Simulation summary

r2SCAN+rVV10 run on free-standing Hf0.5Zr0.5O2 slab (parent phase: polar orthorhombic Pca21, orientation: (101), cation layers: 8), polar axis c, Hf and Zr in alternate planes, with 1 × (3 O replaced by 2 N) on each face per 37 Å² cell, faces named by its polarization as cut (remark: not checked against measurements; the film left that phase as it relaxed, and what it became depends on the search) finished: effective coordination number (ECN) in cation layer 1, counting from the positively polarised face = 4.7, effective coordination number (ECN) in cation layer 2, counting from the positively polarised face = 6.1, effective coordination number (ECN) in cation layer 3, counting from the positively polarised face = 6.2, effective coordination number (ECN) in cation layer 4, counting from the positively polarised face = 5.9, effective coordination number (ECN) in cation layer 5, counting from the positively polarised face = 5.9, effective coordination number (ECN) in cation layer 6, counting from the positively polarised face = 6.3